{"formula": "monoclinic W3Sr2Cs2O12", "sg": "C2", "xc": "r2SCAN", "mass density [g cm⁻³]": 5.19, "signed distance to the hull of all other phases (positive above) [meV atom⁻¹]": 50, "cohesive energy per atom [eV atom⁻¹]": 5.96}
{"formula": "orthorhombic Sn2ZnHg2Dy3", "sg": "Cmcm", "xc": "r2SCAN", "mass density [g cm⁻³]": 10.28, "signed distance to the hull of all other phases (positive above) [meV atom⁻¹]": 44, "D(EF) [per eV per atom]": 0.51}
{"formula": "AlYO3 perovskite", "xc": "r2SCAN", "mass density [g cm⁻³]": 5.35, "signed distance to the hull of all other phases (positive above) [meV atom⁻¹]": -2, "cohesive energy per atom [eV atom⁻¹]": 6.89, "experimental value": "density 5.37 g/cm³ (perovskite, single crystal)"}
{"formula": "tetragonal PtS", "sg": "P4_2/m", "xc": "r2SCAN+D4", "mass density [g cm⁻³]": 11.06, "signed distance to the hull of all other phases (positive above) [meV atom⁻¹]": 23, "experimental value": "PtS (cooperite, P42/mmc): density 10.254 g/cm³ (298 K, X-ray diffraction)"}